Calculated properties

| Crystal | System | Functional | Remark | Thermodynamic charge-state transition energy (+5/+4) measured from the valence band top of amorphous InGaZnO4 [eV] | Thermodynamic charge-state transition energy (+4/0) measured from the valence band top of amorphous InGaZnO4 [eV] |
|---|---|---|---|---|---|
| oxygen vacancy with incorporated nitrogen near the interface between amorphous SiO2 and the amorphous InGaZnO4 beneath it | 2.2 Å from interface 2 on the amorphous InGaZnO4 side | HSE06 | one site in one model; the glass itself may hold the carrier; the passivant doesn't stay bonded at the defect; includes a wider rearrangement of the stack; an unsure charge correction; this method missed its lab check | 1.64 | 1.91 |